First-principles data

Compound; System; Theory; Remark; Result
α-cristobalite SiO2(101) with 4.9 single Si-OH groups per nm²; "etch step (*CH2)2(*O)SiF + HCl(g) → (*CH2)(*O)SiClF + *CH3 (HCl breaking the Si-C back bond; CH2 in place of two of the site's O neighbours), lateral cell area of 1.63 nm²"; rev-vdW-DF2//r2SCAN+rVV10; r2SCAN+rVV10 missed its lab check on barriers; "Ea from the adsorbed state 1.95 eV; transition-state energy relative to the separated reactants 1.47 eV; barrier height for the reverse reaction 1.37 eV"
Si(100)-(2×1), with one F on each dimer atom; "etch step (*Si)SnF3 + HF(g) → *SiH + SnF4(g) (HF breaking the last Sn-Si back bond; once the site has reacted with 2 F2; Sn in place of the reacting Si atom), 1.18 nm² cell"; HSE06-D3(BJ)//r2SCAN+rVV10; r2SCAN+rVV10 missed its lab check on barriers; "Ea (from the adsorbed state) 2.06 eV; transition-state energy relative to the separated reactants 1.72 eV"